Q: What does GGA-PBEsol give for TiVN (space group P4/mmm)?
A: The direction-averaged ρλ is 8.670 10⁻¹⁶ Ω m², the resistivity–mean free path product in the basal plane is 8.759 10⁻¹⁶ Ω m², the c-axis resistivity scaling figure of merit (ρ0λ) is 8.498 10⁻¹⁶ Ω m², the Poisson's ratio νH in the Hill approximation is 0.342, the longitudinal acoustic velocity (polycrystalline average) is 8.049 km s⁻¹ and the aggregate shear-wave velocity VS is 3.944 km s⁻¹.

Q: What does GGA-PBEsol give for La2ZnGa (space group P4/mmm)?
A: The direction-averaged ρλ is 11.98 10⁻¹⁶ Ω m², the resistivity–mean free path product in the basal plane is 11.25 10⁻¹⁶ Ω m², the c-axis resistivity scaling figure of merit (ρ0λ) is 13.74 10⁻¹⁶ Ω m², the Poisson's ratio νH in the Hill approximation is 0.302, the longitudinal acoustic velocity (polycrystalline average) is 3.582 km s⁻¹ and the aggregate shear-wave velocity VS is 1.908 km s⁻¹.

Q: What does GGA-PBEsol give for HfZrAg2 (space group P4mm)?
A: The direction-averaged ρλ is 13.04 10⁻¹⁶ Ω m², the resistivity–mean free path product in the basal plane is 11.84 10⁻¹⁶ Ω m², the c-axis resistivity scaling figure of merit (ρ0λ) is 16.37 10⁻¹⁶ Ω m², the Poisson's ratio νH in the Hill approximation is 0.307, the longitudinal acoustic velocity (polycrystalline average) is 4.377 km s⁻¹ and the aggregate shear-wave velocity VS is 2.308 km s⁻¹.

Q: What does GGA-PBEsol give for YInCu (space group I4mm)?
A: The direction-averaged ρλ is 11.46 10⁻¹⁶ Ω m², the resistivity–mean free path product in the basal plane is 10.27 10⁻¹⁶ Ω m², the c-axis resistivity scaling figure of merit (ρ0λ) is 14.90 10⁻¹⁶ Ω m², the Poisson's ratio νH in the Hill approximation is 0.289, the longitudinal acoustic velocity (polycrystalline average) is 4.117 km s⁻¹ and the aggregate shear-wave velocity VS is 2.244 km s⁻¹.

Task: estimate the GGA-PBEsol result for Ni2CuIn (space group I4/mmm).
Answer: direction-averaged ρλ 9.848 10⁻¹⁶ Ω m², resistivity–mean free path product in the basal plane 13.21 10⁻¹⁶ Ω m², c-axis resistivity scaling figure of merit (ρ0λ) 6.527 10⁻¹⁶ Ω m², Poisson's ratio νH in the Hill approximation 0.337, longitudinal acoustic velocity (polycrystalline average) 5.066 km s⁻¹ and aggregate shear-wave velocity VS 2.514 km s⁻¹

Task: estimate the GGA-PBEsol result for YScZr (space group I4mm).
Answer: direction-averaged ρλ 11.77 10⁻¹⁶ Ω m², resistivity–mean free path product in the basal plane 10.31 10⁻¹⁶ Ω m², c-axis resistivity scaling figure of merit (ρ0λ) 16.41 10⁻¹⁶ Ω m², Poisson's ratio νH in the Hill approximation 0.292, longitudinal acoustic velocity (polycrystalline average) 4.390 km s⁻¹ and aggregate shear-wave velocity VS 2.381 km s⁻¹

Task: estimate the GGA-PBEsol result for Lu2SiSe (space group P4/mmm).
Answer: direction-averaged ρλ 31.16 10⁻¹⁶ Ω m², resistivity–mean free path product in the basal plane 30.87 10⁻¹⁶ Ω m², c-axis resistivity scaling figure of merit (ρ0λ) 31.77 10⁻¹⁶ Ω m², Poisson's ratio νH in the Hill approximation 0.248, longitudinal acoustic velocity (polycrystalline average) 4.127 km s⁻¹ and aggregate shear-wave velocity VS 2.389 km s⁻¹

Task: estimate the GGA-PBEsol result for MgLaPtAu (space group R3m).
Answer: direction-averaged ρλ 16.38 10⁻¹⁶ Ω m², resistivity–mean free path product in the basal plane 13.42 10⁻¹⁶ Ω m², c-axis resistivity scaling figure of merit (ρ0λ) 29.30 10⁻¹⁶ Ω m², Poisson's ratio νH in the Hill approximation 0.328, longitudinal acoustic velocity (polycrystalline average) 3.514 km s⁻¹ and aggregate shear-wave velocity VS 1.778 km s⁻¹

Task: estimate the GGA-PBEsol result for TiPdIrAu (space group I-4m2).
Answer: direction-averaged ρλ 13.52 10⁻¹⁶ Ω m², resistivity–mean free path product in the basal plane 17.92 10⁻¹⁶ Ω m², c-axis resistivity scaling figure of merit (ρ0λ) 9.065 10⁻¹⁶ Ω m², Poisson's ratio νH in the Hill approximation 0.330, longitudinal acoustic velocity (polycrystalline average) 4.816 km s⁻¹ and aggregate shear-wave velocity VS 2.425 km s⁻¹

Q: What does GGA-PBEsol give for AuCu2Zn (space group P4/mmm)?
A: The direction-averaged ρλ is 7.964 10⁻¹⁶ Ω m², the resistivity–mean free path product in the basal plane is 7.819 10⁻¹⁶ Ω m², the c-axis resistivity scaling figure of merit (ρ0λ) is 8.272 10⁻¹⁶ Ω m², the Poisson's ratio νH in the Hill approximation is 0.369, the longitudinal acoustic velocity (polycrystalline average) is 4.220 km s⁻¹ and the aggregate shear-wave velocity VS is 1.925 km s⁻¹.

Q: What does GGA-PBEsol give for ScPt2In (space group I-4m2)?
A: The direction-averaged ρλ is 15.17 10⁻¹⁶ Ω m², the resistivity–mean free path product in the basal plane is 13.04 10⁻¹⁶ Ω m², the c-axis resistivity scaling figure of merit (ρ0λ) is 22.51 10⁻¹⁶ Ω m², the Poisson's ratio νH in the Hill approximation is 0.363, the longitudinal acoustic velocity (polycrystalline average) is 4.138 km s⁻¹ and the aggregate shear-wave velocity VS is 1.917 km s⁻¹.

Task: estimate the GGA-PBEsol result for Hf2WSb (space group P4/mmm).
Answer: direction-averaged ρλ 11.19 10⁻¹⁶ Ω m², resistivity–mean free path product in the basal plane 14.00 10⁻¹⁶ Ω m², c-axis resistivity scaling figure of merit (ρ0λ) 7.989 10⁻¹⁶ Ω m², Poisson's ratio νH in the Hill approximation 0.315, longitudinal acoustic velocity (polycrystalline average) 4.107 km s⁻¹ and aggregate shear-wave velocity VS 2.133 km s⁻¹

Task: estimate the GGA-PBEsol result for SrHfP2 (space group R-3m).
Answer: direction-averaged ρλ 46.80 10⁻¹⁶ Ω m², resistivity–mean free path product in the basal plane 42.45 10⁻¹⁶ Ω m², c-axis resistivity scaling figure of merit (ρ0λ) 58.87 10⁻¹⁶ Ω m², Poisson's ratio νH in the Hill approximation 0.235, longitudinal acoustic velocity (polycrystalline average) 4.993 km s⁻¹ and aggregate shear-wave velocity VS 2.939 km s⁻¹

Task: estimate the GGA-PBEsol result for ScZnIn2 (space group P4/mmm).
Answer: direction-averaged ρλ 15.07 10⁻¹⁶ Ω m², resistivity–mean free path product in the basal plane 15.34 10⁻¹⁶ Ω m², c-axis resistivity scaling figure of merit (ρ0λ) 14.57 10⁻¹⁶ Ω m², Poisson's ratio νH in the Hill approximation 0.242, longitudinal acoustic velocity (polycrystalline average) 4.419 km s⁻¹ and aggregate shear-wave velocity VS 2.579 km s⁻¹

Task: estimate the GGA-PBEsol result for YTiZr (space group P3m1).
Answer: direction-averaged ρλ 9.735 10⁻¹⁶ Ω m², resistivity–mean free path product in the basal plane 9.213 10⁻¹⁶ Ω m², c-axis resistivity scaling figure of merit (ρ0λ) 10.98 10⁻¹⁶ Ω m², Poisson's ratio νH in the Hill approximation 0.352, longitudinal acoustic velocity (polycrystalline average) 4.265 km s⁻¹ and aggregate shear-wave velocity VS 2.037 km s⁻¹

Q: What does GGA-PBEsol give for ZrPt2 (space group I4/mmm)?
A: The direction-averaged ρλ is 13.45 10⁻¹⁶ Ω m², the resistivity–mean free path product in the basal plane is 12.07 10⁻¹⁶ Ω m², the c-axis resistivity scaling figure of merit (ρ0λ) is 17.45 10⁻¹⁶ Ω m² and the Poisson's ratio νH in the Hill approximation is 0.397.

Q: What does r²SCAN give for TiV3C2 (space group P3m1) (using the TiTa3C2 cell parameters)?
A: The direction-averaged ρλ is 23.03 10⁻¹⁶ Ω m², the resistivity–mean free path product in the basal plane is 19.46 10⁻¹⁶ Ω m² and the c-axis resistivity scaling figure of merit (ρ0λ) is 36.39 10⁻¹⁶ Ω m².

Q: What does GGA-PBEsol give for AlScZr2 (space group P4mm)?
A: The direction-averaged ρλ is 11.62 10⁻¹⁶ Ω m², the resistivity–mean free path product in the basal plane is 9.286 10⁻¹⁶ Ω m², the c-axis resistivity scaling figure of merit (ρ0λ) is 23.43 10⁻¹⁶ Ω m², the Poisson's ratio νH in the Hill approximation is 0.320, the longitudinal acoustic velocity (polycrystalline average) is 5.212 km s⁻¹ and the aggregate shear-wave velocity VS is 2.684 km s⁻¹.

Task: estimate the GGA-PBEsol result for PdCu2In (space group P4/mmm).
Answer: direction-averaged ρλ 8.819 10⁻¹⁶ Ω m², resistivity–mean free path product in the basal plane 8.620 10⁻¹⁶ Ω m², c-axis resistivity scaling figure of merit (ρ0λ) 9.246 10⁻¹⁶ Ω m², Poisson's ratio νH in the Hill approximation 0.355, longitudinal acoustic velocity (polycrystalline average) 4.568 km s⁻¹ and aggregate shear-wave velocity VS 2.165 km s⁻¹

Q: What does GGA-PBEsol give for ScZn2Ga (space group P4/mmm)?
A: The direction-averaged ρλ is 8.901 10⁻¹⁶ Ω m², the resistivity–mean free path product in the basal plane is 9.181 10⁻¹⁶ Ω m², the c-axis resistivity scaling figure of merit (ρ0λ) is 8.390 10⁻¹⁶ Ω m², the Poisson's ratio νH in the Hill approximation is 0.261, the longitudinal acoustic velocity (polycrystalline average) is 4.968 km s⁻¹ and the aggregate shear-wave velocity VS is 2.828 km s⁻¹.

Task: estimate the GGA-PBEsol result for YScCu (space group I4mm).
Answer: direction-averaged ρλ 14.08 10⁻¹⁶ Ω m², resistivity–mean free path product in the basal plane 10.49 10⁻¹⁶ Ω m², c-axis resistivity scaling figure of merit (ρ0λ) 44.37 10⁻¹⁶ Ω m², Poisson's ratio νH in the Hill approximation 0.292, longitudinal acoustic velocity (polycrystalline average) 4.580 km s⁻¹ and aggregate shear-wave velocity VS 2.483 km s⁻¹

Q: What does GGA-PBEsol give for NiIn2 (space group P4/mmm)?
A: The direction-averaged ρλ is 9.447 10⁻¹⁶ Ω m², the resistivity–mean free path product in the basal plane is 9.921 10⁻¹⁶ Ω m², the c-axis resistivity scaling figure of merit (ρ0λ) is 8.623 10⁻¹⁶ Ω m², the Poisson's ratio νH in the Hill approximation is 0.305, the longitudinal acoustic velocity (polycrystalline average) is 4.230 km s⁻¹ and the aggregate shear-wave velocity VS is 2.240 km s⁻¹.

Task: estimate the GGA-PBEsol result for NbZn2Al (space group P4/mmm).
Answer: direction-averaged ρλ 17.08 10⁻¹⁶ Ω m², resistivity–mean free path product in the basal plane 17.09 10⁻¹⁶ Ω m², c-axis resistivity scaling figure of merit (ρ0λ) 17.05 10⁻¹⁶ Ω m², Poisson's ratio νH in the Hill approximation 0.230, longitudinal acoustic velocity (polycrystalline average) 6.085 km s⁻¹ and aggregate shear-wave velocity VS 3.603 km s⁻¹

Q: What does GGA-PBEsol give for CaZnGe (space group F-43m)?
A: The direction-averaged ρλ is 72.64 10⁻¹⁶ Ω m², the Poisson's ratio νH in the Hill approximation is 0.281, the longitudinal acoustic velocity (polycrystalline average) is 4.442 km s⁻¹, the aggregate shear-wave velocity VS is 2.453 km s⁻¹ and the Debye temperature from elastic wave velocities is 294.4 K.

Task: estimate the GGA-PBEsol result for ScPdGa (space group P-6m2).
Answer: direction-averaged ρλ 12.23 10⁻¹⁶ Ω m², resistivity–mean free path product in the basal plane 16.07 10⁻¹⁶ Ω m², c-axis resistivity scaling figure of merit (ρ0λ) 8.276 10⁻¹⁶ Ω m², Poisson's ratio νH in the Hill approximation 0.334, longitudinal acoustic velocity (polycrystalline average) 4.821 km s⁻¹ and aggregate shear-wave velocity VS 2.406 km s⁻¹

Task: estimate the GGA-PBEsol result for MgPdZn2 (space group P4/mmm).
Answer: direction-averaged ρλ 8.201 10⁻¹⁶ Ω m², resistivity–mean free path product in the basal plane 7.616 10⁻¹⁶ Ω m², c-axis resistivity scaling figure of merit (ρ0λ) 9.691 10⁻¹⁶ Ω m² and Poisson's ratio νH in the Hill approximation 0.345

Q: What does GGA-PBEsol give for VPtGa2 (space group P4/mmm)?
A: The direction-averaged ρλ is 10.83 10⁻¹⁶ Ω m², the resistivity–mean free path product in the basal plane is 11.75 10⁻¹⁶ Ω m², the c-axis resistivity scaling figure of merit (ρ0λ) is 9.367 10⁻¹⁶ Ω m², the Poisson's ratio νH in the Hill approximation is 0.373, the longitudinal acoustic velocity (polycrystalline average) is 4.665 km s⁻¹ and the aggregate shear-wave velocity VS is 2.099 km s⁻¹.

Q: What does GGA-PBEsol give for Y2TiNbGe2 (space group P-4m2)?
A: The direction-averaged ρλ is 19.36 10⁻¹⁶ Ω m², the resistivity–mean free path product in the basal plane is 15.15 10⁻¹⁶ Ω m², the c-axis resistivity scaling figure of merit (ρ0λ) is 43.68 10⁻¹⁶ Ω m² and the Poisson's ratio νH in the Hill approximation is 0.290.

Q: What does GGA-PBEsol give for SrCaAuGa (space group R3m)?
A: The direction-averaged ρλ is 18.25 10⁻¹⁶ Ω m², the resistivity–mean free path product in the basal plane is 17.13 10⁻¹⁶ Ω m², the c-axis resistivity scaling figure of merit (ρ0λ) is 20.98 10⁻¹⁶ Ω m², the Poisson's ratio νH in the Hill approximation is 0.283, the longitudinal acoustic velocity (polycrystalline average) is 2.856 km s⁻¹ and the aggregate shear-wave velocity VS is 1.570 km s⁻¹.

Task: estimate the GGA-PBEsol result for MoCu2Ag (space group P4/mmm).
Answer: direction-averaged ρλ 9.159 10⁻¹⁶ Ω m², resistivity–mean free path product in the basal plane 7.310 10⁻¹⁶ Ω m², c-axis resistivity scaling figure of merit (ρ0λ) 18.53 10⁻¹⁶ Ω m², Poisson's ratio νH in the Hill approximation 0.349, longitudinal acoustic velocity (polycrystalline average) 5.052 km s⁻¹ and aggregate shear-wave velocity VS 2.432 km s⁻¹

Task: estimate the GGA-PBEsol result for Mo2RhNi (space group P4/mmm).
Answer: direction-averaged ρλ 8.360 10⁻¹⁶ Ω m², resistivity–mean free path product in the basal plane 7.802 10⁻¹⁶ Ω m², c-axis resistivity scaling figure of merit (ρ0λ) 9.757 10⁻¹⁶ Ω m², Poisson's ratio νH in the Hill approximation 0.305, longitudinal acoustic velocity (polycrystalline average) 6.404 km s⁻¹ and aggregate shear-wave velocity VS 3.391 km s⁻¹

Task: estimate the GGA-PBEsol result for MoRh2Zn (space group P4/mmm).
Answer: direction-averaged ρλ 7.522 10⁻¹⁶ Ω m², resistivity–mean free path product in the basal plane 7.178 10⁻¹⁶ Ω m², c-axis resistivity scaling figure of merit (ρ0λ) 8.318 10⁻¹⁶ Ω m², Poisson's ratio νH in the Hill approximation 0.288, longitudinal acoustic velocity (polycrystalline average) 5.954 km s⁻¹ and aggregate shear-wave velocity VS 3.250 km s⁻¹